First-principles data

* α-Al₂O₃ (space group R-3c), C–Hf defect pair (C_{Al}–Hf_{Al}), charge +1, spin 1/2, about C3 symmetry, nucleus: Al with 6 O at 1.84 to 1.96 Å, 2.95 Å from the atom with the most spin, mean of 3 alike: hybrid DFT (HSE06) (remark: this charge is never the stable one; the isotropic part lacks core polarization) a_iso(²⁷Al) 5.55 MHz, ²⁷Al anisotropic hyperfine constant b (A∥ = a + 2b) 0.94 MHz
* C (space group Fd-3m), Al–Be defect pair (Al_{C}–Be_{C}), charge 0, spin 1/2, about Cs symmetry, nucleus: Al with 6 C at 1.87 to 2.22 Å and 1 Be at 1.94 Å, part of the defect, 1.97 Å from the atom with the most spin: hybrid DFT (HSE06) (remark: the isotropic part lacks core polarization) a_iso(²⁷Al) -68.4 MHz, ²⁷Al anisotropic hyperfine constant b (A∥ = a + 2b) 13.2 MHz
* AlN, Na incorporated on the Al sublattice (Na_{Al}), charge -1, spin 1/2, about Cs symmetry, nucleus: Al with 4 N at 1.87 to 1.91 Å, 1.91 Å from the atom with the most spin: hybrid DFT (HSE06) (remark: the isotropic part lacks core polarization) a_iso(²⁷Al) -24.0 MHz, ²⁷Al anisotropic hyperfine constant b (A∥ = a + 2b) 1.05 MHz
* rutile GeO₂, Al–Al defect pair (Al_{Ge}–Al_{Ge}), charge -1, spin 1/2, about Cs symmetry, nucleus: Al with 6 O at 1.84 to 1.97 Å, part of the defect, 1.97 Å from the atom with the most spin: r2SCAN on HSE06 geometries (remark: the isotropic part lacks core polarization) a_iso(²⁷Al) -13.8 MHz, ²⁷Al anisotropic hyperfine constant b (A∥ = a + 2b) 0.54 MHz
* HfO₂ (space group Pca2₁), Al–H defect pair (Al_{Hf}–Hᵢ), charge +1, spin 1/2, about C1 symmetry, nucleus: Al with 5 O at 1.85 to 1.97 Å and 1 H at 2.12 Å, part of the defect, 2.47 Å from the atom with the most spin: PBEsol on HSE06 geometries (remark: a lower, rearranged state exists; the electron may be partly the host's own; the isotropic part lacks core polarization) a_iso(²⁷Al) -5.67 MHz, ²⁷Al anisotropic hyperfine constant b (A∥ = a + 2b) 0.65 MHz